Crystal	System	Method	Remark	Result
Si0.5Ge0.5(100)-(2×1):H (one H per dimer atom)	etch step (*GeH)(*Si)2Si(OH) + H2O(g) → (*GeH)(*Si)Si(OH)2 + *SiH (H2O breaking the Si-Si back bond), initial d(Si–O) = 1.66 Å, d(Si–Si) = 2.35 and 2.36 Å, d(Si–Ge) = 2.47 Å at the reacting Si, 2.36 Å bond cleaved, 1.22 nm² supercell	transition-state theory on HSE06-D3(BJ)//r2SCAN+rVV10	r2SCAN+rVV10 missed its lab check on barriers; one random arrangement of the alloy	log10 of the elementary-step rate per free surface site in s⁻¹ from the gas at p = 1 Torr and T = 25 °C -17.0; log10 of the elementary-step rate per free surface site in s⁻¹ from the gas at p = 1 Torr and T = 250 °C -8.9; log10 of the elementary-step rate per free surface site in s⁻¹ from the gas at p = 1 Torr and T = 600 °C -4.5; log10 of the rate constant in s⁻¹ for reaction from the adsorbed state at 25 °C -14.5; log10 of the rate constant in s⁻¹ for reaction from the adsorbed state at 250 °C -3.5; log10 of the rate constant in s⁻¹ for reaction from the adsorbed state at 600 °C 2.3
β-Si3N4(0001) (NH2: 6.0/nm², NH: 6.0/nm²)	reaction N-H* + SnCl4 → N-SnCl3* + HCl (first ligand exchange), slab area 1.50 nm² per cell	transition-state theory on rev-vdW-DF2//r2SCAN+rVV10	r2SCAN+rVV10 missed its lab check on barriers	common logarithm of the reaction rate in s⁻¹ per open site under 1 Torr of reactant gas at 200 °C -2.2; common logarithm of the reaction rate in s⁻¹ per open site under 1 Torr of reactant gas at 300 °C -1.8; common logarithm of the reaction rate in s⁻¹ per open site under 1 Torr of reactant gas at 400 °C -1.5; log10 of the rate constant (s⁻¹) for reaction from the adsorbed state at 100 °C -4.0; log10 of the rate constant (s⁻¹) for reaction from the adsorbed state at 200 °C -0.6; log10 of the rate constant (s⁻¹) for reaction from the adsorbed state at 300 °C 1.6
α-cristobalite SiO2(101) with 4.9 single silanols per nm²	reaction O-Cu(acac)* + H2 → O-CuH* + Hacac (co-reactant's ligand exchange; following O-H* + Cu(acac)2 → O-Cu(acac)* + Hacac; the grafted Cu is bonded to one O of the surface), 1.63 nm² cell	transition-state theory on rev-vdW-DF2//r2SCAN+rVV10	r2SCAN+rVV10 missed its lab check on barriers; the products lie above the transition state	common logarithm of the barrier-crossing frequency per free site, in s⁻¹, from the gas at 1 Torr and 100 °C -12.2; common logarithm of the barrier-crossing frequency per free site, in s⁻¹, from the gas at 1 Torr and 200 °C -9.0; common logarithm of the barrier-crossing frequency per free site, in s⁻¹, from the gas at 1 Torr and 300 °C -6.8; common logarithm of the barrier-crossing frequency per free site, in s⁻¹, from the gas at 1 Torr and 400 °C -5.3
fluorinated monoclinic HfO2(-111) surface at a F coverage of 18.3 nm⁻²	ligand transfer F* + SiCl(CH3)3 → Cl* + SiF(CH3)3, which hands Cl to a top Hf atom (originally bonded to 5 F and 3 O), 1.31 nm^2 surface supercell	transition-state theory on ωB97M-V//r2SCAN+rVV10	r2SCAN+rVV10 missed its lab check on barriers; a lower path may exist; a surface atom is also pulled from its site; the starting site has a lower form; the surface is metastable, as it has a lower form	log10 of the gas-surface reaction rate per open site in s⁻¹ at 1 Torr and 150 °C, gas phase as the initial state -11.2; log10 of the gas-surface reaction rate per open site in s⁻¹ at 1 Torr and 250 °C, gas phase as the initial state -9.1; log10 of the gas-surface reaction rate per open site in s⁻¹ at 1 Torr and 350 °C, gas phase as the initial state -7.6; log10 of the rate constant (s⁻¹) from the adsorbed state at 150 °C -6.4; log10 of the rate constant (s⁻¹) from the adsorbed state at 250 °C -3.0; log10 of the rate constant (s⁻¹) from the adsorbed state at 350 °C -0.7
H-covered Ge(110) with one adatom bound to each topmost Ge	etch step (*Ge)(*GeH)2Ge• + NF3(g) → (*Ge)(*GeH)2GeF + NF2(g) (the dangling bond taking F from NF3), supercell cross-section 1.36 nm²	transition-state theory on HSE06-D3(BJ)//r2SCAN+rVV10	this method missed its lab check on barriers; semilocal DFT tends to lower or remove radicals' barriers	log10 of the elementary-step rate per free surface site in s⁻¹ from the gas at p = 1 Torr and T = 25 °C -0.4; log10 of the elementary-step rate per free surface site in s⁻¹ from the gas at p = 1 Torr and T = 250 °C 1.1; log10 of the elementary-step rate per free surface site in s⁻¹ from the gas at p = 1 Torr and T = 600 °C 2.1; log10 of the rate constant in s⁻¹ for reaction from the adsorbed state at 25 °C 8.3
bare surface of noncrystalline Al2O3	etch step Cl2(g) → Cl (on 1 Al) + Cl (on 1 O), with the surface's Al-O formed (Cl2 breaking its Cl-Cl bond), supercell cross-section 1.11 nm²	transition-state theory on RPBE//r2SCAN+rVV10	not checked against measurements; one patch of a glass that a learned potential made	log10 of the elementary-step rate per free surface site in s⁻¹ from the gas at p = 1 Torr and T = 25 °C -9.7; log10 of the elementary-step rate per free surface site in s⁻¹ from the gas at p = 1 Torr and T = 250 °C -4.7; log10 of the elementary-step rate per free surface site in s⁻¹ from the gas at p = 1 Torr and T = 600 °C -1.9; log10 of the rate constant in s⁻¹ for reaction from the adsorbed state at 25 °C -3.8; log10 of the rate constant in s⁻¹ for reaction from the adsorbed state at 250 °C 3.1; log10 of the rate constant in s⁻¹ for reaction from the adsorbed state at 600 °C 6.8